DFT results

| crystal | space group | case | functional | result |
|---|---|---|---|---|
| RhCo | P-6m2 | (11-20) surface, 8.0 Å film | DFT (PBE) | near-Fermi-level density of states (DOS, window half-width ≈ 0.2 eV) 1.372 states/eV per atom; spin polarisation in the vicinity of the Fermi level -31.91 %; maximum spin magnetic moment on a single atom 2.097 μ_B |
| wurtzite aluminium nitride | P63mc | S substituting for N, on 1 of 24 sublattice sites | r2SCAN meta-GGA | substitution energy 5.07 eV |